First-principles data

zinc-blende GaAs in F-43m was studied in HSE, where its −ΔE_rxn for O2 uptake equals 5.32 eV per molecule and its O2 mass uptake (step 1) equals 16.6 %.
Within r²SCAN, cubic perovskite SrFeO3 in Pm-3m is found to have a −ΔE_rxn for O2 uptake of 0.00 eV per molecule and an O2 mass uptake (step 1) of 0.0 %.
CuZn2GaTe4 in I-42m was studied in r2SCAN+rVV10 (remark: the crystal is unstable), where its −ΔE_rxn for O2 uptake equals 5.76 eV per molecule.
Au2SeS4 in No. 11 was studied in r²SCAN (remark: the crystal is unstable), where its −ΔE_rxn for O2 uptake equals 3.33 eV per molecule.